Computed values

According to PBEsol, a neutral C vacancy (site 1 of 2) in Hf6ZrC3N4 in C2/m (42-atom cell, from the pure elements) has a formation energy E_f of 1.6 eV.

At the r2SCAN level, the neutral point defect v_Mo in MoNi9Ga2 in P4/mmm (supercell size: 48 atoms, reference: pure elements) shows a formation energy E_f of 1.6 eV.

According to HSE06, the neutral point defect O_i in NiCu15 in P-6m2 (Cu-rich case, periodic cell with 48 atoms) (remark: doubtful: it includes the strain energy of another functional's geometry) has a formation energy E_f of 0.4 eV.

At the SevenNet-l3i5 (machine-learned potential) level, a neutral Os vacancy in Ba2OsH6 in Fm-3m (36-atom cell, from the pure elements) shows a formation energy E_f of 2.5 eV.

According to HSE06, the neutral point defect Ba_i in Ba2Al in I4/mmm (Al-rich case, periodic cell with 27 atoms) (remark: doubtful: it includes the strain energy of another functional's geometry) has a formation energy E_f of 1.4 eV.

According to LDA, a neutral Se vacancy (site 3 of 3) in Na2Nb2Se3S in P3m1 (32-atom cell, from the pure elements) (remark: doubtful: it includes the strain energy of another functional's geometry) has a formation energy E_f of 4.1 eV.

According to r2SCAN, the neutral point defect As_P (site 3 of 3) in Ga3Al3P5As in P2 (supercell size: 24 atoms, reference: pure elements) has a formation energy E_f of 0.2 eV.

According to r2SCAN+D3(BJ), the neutral point defect v_Te (site 1 of 6) in HfZrTiTe6 in P3m1 (supercell size: 36 atoms, reference: pure elements) has a formation energy E_f of 3.2 eV.